First-principles data

[DFT (r2SCAN)] ordered Mg₁.₅Zn₀.₅ScAu (space group P4̄m2, No. 115), Ga_{Zn} center, 1 out of 4: density of states within about 0.4 eV of the Fermi energy = 0.434 states/eV per atom